Calculated properties

| crystal | space group | functional | result |
|---|---|---|---|
| monoclinic Gd1 H1 O4 Si1 | P2<sub>1</sub>/c | r²SCAN | effective hole mass along the crystallographic c axis 1.4 m_0; b-axis hole mass m<sub>h</sub>,b 2.2 m_0 |
| monoclinic Mn10 N8 Zn1 | C2/m | HSE | computed electronic band gap 0.00 eV |
| orthorhombic Ni1 Si1 Y2 | Amm2 | r²SCAN | volume per atom 21.4 Å3/atom |
| LaZn11Ga | C2/m | r²SCAN | hyperbolic window width 0.00 eV; average interband ε₂ between 800 and 2500 nm 47 |